Calculated properties

G0W0@r²SCAN run on magnesium oxalate (MgC2O4) (P21/c) finished: least direct gap by G0W0 from r2SCAN = 7.08 eV, excess of the least direct gap over the band gap by G0W0 from r2SCAN = 0.00 eV